Computed values

WSTe (R3m), isolated sheet, 1-layer slab by LDA => cleavage energy 0.3 J/m^2
TiZn (P4/mmm), point defect Hf_Ti, 1 of 16 replaced by r²SCAN => electronic DOS in a window of about ±0.4 eV centered on the Fermi energy 0.920 states/eV per atom
Pd8GaGe2 (Immm), (0 0 1) face, 17.4 Å thick by r²SCAN => theoretical energy band gap 0.0 eV
Rb2PdF3Br (Amm2) by HSE (remark: doubtful) => theoretical maximum bandgap in the neighbourhood of the Fermi energy 3.159 eV
Fr2NaInF6 (Fm-3m) by SCAN+rVV10 => effective mass of electrons 0.46 m_0
YCuSi (P6_3/mmc), point defect Al_Si, 1 of 8 replaced by r²SCAN => electronic DOS in a window of about ±0.4 eV centered on the Fermi energy 0.406 states/eV per atom
BeCu2I4 (I-42m) by HSE => lattice parameter a 6.145 Å, c-axis length 11.32 Å, ρ 4.999 g/cc, average distance from each atom to its closest neighbor 2.481 Å, minimum interatomic distance 2.417 Å
TaTi2SnSe8 (P3m1) by LDA (remark: doubtful: it includes the strain energy of another functional's geometry) => ΔHf -0.8 eV atom⁻¹
TiSbSe4 (C2/m), sheet, 2 layers by HSE06+D3(BJ) => electronic DOS in a window of about ±0.2 eV centered on the Fermi energy 0.286 states/eV per atom
M-terbium orthotantalate by r²SCAN => volume 12 Å³ per atom
InAl6P4As3 (R3m), neutral H interstitial, 42-atom cell, from the pure elements by N12 (remark: doubtful: it includes the strain energy of another functional's geometry) => E_form 1.8 eV
fluorite neptunia, (1 1 0) face, 9.4 Å thick by GGA-PBEsol (remark: doubtful) => work function 2.9 eV
GaAl4As2Sb3 (I-4m2), (100) surface, 8.4 Å film by GGA-PBEsol => theoretical Eg (direct) 0.810 eV
NiS6F2 (C2/m), point defect Cl_F, 1 of 8 replaced by rVV10 => theoretical maximum bandgap in the neighbourhood of the Fermi energy 0.763 eV, theoretical gap between the highest occupied and lowest unoccupied levels 0.763 eV
La4Ga3Sn (Pmm2) by HSE => electronic DOS in a window of about ±0.4 eV centered on the Fermi energy 0.706 states/eV per atom
CsCdAs, (100) surface slab, ≈9-Å-thick layer with the outermost As substituted by P, indices in the ordered crystal's lattice basis by GGA-PBEsol => average distance from each atom to its closest neighbor 2.925 Å, z_max − z_min of the atomic positions 7.475 Å, distance from a substituted site to the nearest host atom in the film 2.549 Å
CaIr2SiGe (I4mm), (1 0 0) face, 8.2 Å thick by GGA-PBEsol => work function 4.3 eV
SrPd2Sb (Pnma) by HSE (remark: doubtful: it includes the strain energy of another functional's geometry) => ΔHf -1.0 eV atom⁻¹
TiNbNi2Zn2, (10-10) surface slab, about 15 Å thick, with platinum in place of the outermost nickel by GGA-PBEsol => electronic DOS in a window of about ±0.2 eV centered on the Fermi energy 0.705 states/eV per atom
Ba2HgO2Br2 (C2/m), point defect S_Br, 1 of 8 replaced by r²SCAN => ΔE_sub 2.7 eV
RuCuZn2, (110) surface slab, film thickness ~8 Å by AM05 => work function 4.4 eV
Gd6FeBi2 (P-62m), point defect Cd_Bi, 1 of 6 replaced by GGA-PBEsol (remark: doubtful) => lattice parameter a 8.310 Å, c-axis length 4.098 Å, average bond length at the dopant site (9 nearest neighbors) 3.257 Å, ΔV_atom/V_atom -0.504 %
Y2HfRh2 (P4/mbm), (1 0 0) face, 13.9 Å thick by r²SCAN => electronic DOS in a window of about ±0.2 eV centered on the Fermi energy 0.918 states/eV per atom
ZnCdSn2O6 (R3) by HSE06@PBE => theoretical energy band gap 2.6 eV